Crystal & System & Theory & Remark & lg θ$_{eq}$ for molecular adsorption at 250 °C, with no reactions considered \\
\hline
amorphous SiO$_{2}$ with 4.1 OH/nm² & (cyclopentadienyl)tris(dimethylamido)hafnium adsorbed on a full inhibitor layer of pivalic acid (bound by tBuCOOH + OH* → C5H9O2* + H2O; 2.8 per nm²), less one molecule per cell,, cell footprint 1.45 nm², gas pressure set to 10 Pa & transition-state theory on optB88-vdW//r2SCAN+rVV10 & not checked against measurements; one patch of a glass that a learned potential made; the slab has a lower form; with estimated vibrations & -2.7 \\
pristine Ru(0001) & methoxo(methyl)bis(methylcyclopentadienyl)hafnium adsorbed on a full inhibitor layer of butylphosphonic acid (bound by BuPO3H2 → PC4H10O3* + ½ H2; 5.7 per nm²), less one molecule per cell,, cell footprint 1.57 nm², gas pressure set to 10 Pa & transition-state theory on optB88-vdW//r2SCAN+rVV10 & not checked against measurements; the reference layer relaxed to a lower form; with estimated vibrations & -5.3 \\
pristine W(110) & HfI4 adsorbed on a full inhibitor layer of pyridine (bound by pyridine → C5H4N* + ½ H2; 4.7 per nm²), less one molecule per cell,, cell footprint 1.48 nm², gas pressure set to 10 Pa & transition-state theory on rev-vdW-DF2//r2SCAN+rVV10 & not checked against measurements; it binds more strongly between the inhibitors; with estimated vibrations & -6.2 \\
pristine Mo(110) & benzoic acid adsorbed, cell footprint 1.12 nm², gas pressure set to 10 Pa & transition-state theory on optB88-vdW//r2SCAN+rVV10 & not checked against measurements & 0.0 \\
amorphous HfO$_{2}$ with 6.7 OH/nm² & (cyclopentadienyl)tris(dimethylamido)hafnium adsorbed on a full inhibitor layer of 2,2,6,6-tetramethyl-3,5-heptanedione (enol) (bound by Hthd + OH* → C11H19O2* + H2O; 1.7 per nm²), less one molecule per cell,, cell footprint 1.19 nm², gas pressure set to 10 Pa & transition-state theory on rev-vdW-DF2//r2SCAN+rVV10 & not checked against measurements; one patch of a glass that a learned potential made; with estimated vibrations & -7.3 \\
amorphous Si3N4 with 4.3 NH2 and 4.3 NH per nm² & tricarbonyl(2,3-dimethylbutadiene)ruthenium adsorbed on a full inhibitor layer of butanal (bound by butanal → C4H8O*; 0.9 per nm²), 1.16 nm² cell, gas at 10 Pa & transition-state theory on rev-vdW-DF2//r2SCAN+rVV10 & not checked against measurements; one patch of a glass that a learned potential made; the slab has a lower form; with estimated vibrations & -8.7 \\
pristine Cu(111) & bis(ethylcyclopentadienyl)ruthenium adsorbed on a full inhibitor layer of 2,2,6,6-tetramethyl-3,5-heptanedione (enol) (bound by Hthd → C11H19O2* + ½ H2; 1.3 per nm²), cell footprint 1.48 nm², gas pressure set to 10 Pa & transition-state theory on optB88-vdW//r2SCAN+rVV10 & not checked against measurements; the inhibitors move aside, over an unknown barrier; with estimated vibrations & -5.2 \\
clean TiN(100) surface & bis(ethylcyclopentadienyl)ruthenium adsorbed on a full inhibitor layer of trimethoxy(propyl)silane (bound by Si(nPr)(OMe)3 → SiC5H13O2* + CH3O*; 1.7 per nm²), cell footprint 1.78 nm², gas pressure set to 10 Pa & transition-state theory on r2SCAN+rVV10 & not checked against measurements; its electronic state is in doubt; with estimated vibrations & -8.6 \\
amorphous Al$_{2}$O$_{3}$ with 7.2 OH/nm² & bis(ethylbenzene)molybdenum adsorbed on a full inhibitor layer of aniline (bound by aniline + OH* → C6H6N* + H2O; 4.5 per nm²), less one molecule per cell,, cell footprint 1.11 nm², gas pressure set to 10 Pa & transition-state theory on optB88-vdW//r2SCAN+rVV10 & not checked against measurements; one patch of a glass that a learned potential made; the slab has a lower form; with estimated vibrations & -4.2 \\
amorphous TiO$_{2}$ with 4.1 OH/nm² & HfCl4 adsorbed on a full inhibitor layer of butylphosphonic acid (bound by BuPO3H2 + OH* → PC4H10O3* + H2O; 3.4 per nm²), less one molecule per cell,, cell footprint 1.46 nm², gas pressure set to 10 Pa & transition-state theory on r2SCAN+rVV10 & not checked against measurements; a better pose may have been missed; one patch of a glass that a learned potential made; the reference layer relaxed to a lower form; with estimated vibrations & -0.4 \\
wurtzite-structure (B4) CoO(0001) with 5.7 bridging OH per nm², standing in for the native oxide of cobalt & 3-hexyne adsorbed, cell footprint 1.40 nm², gas pressure set to 10 Pa & transition-state theory on rev-vdW-DF2//r2SCAN+rVV10 & not checked against measurements; this method nearly closes the oxide's gap & -8.1 \\
Cu$_{2}$O(100) with 5.6 bridging OH/nm² (model of native copper oxide) & MoOF4 adsorbed, cell footprint 1.43 nm², gas pressure set to 10 Pa & transition-state theory on HSE06-D3(BJ)//r2SCAN+rVV10 & not checked against measurements; an electron probably moves on adsorption & -0.1 \\